lutetium oxyselenide in P-3m1 by r2SCAN, without spin-orbit coupling, over all directions => mean electron effective mass 0.46 electron masses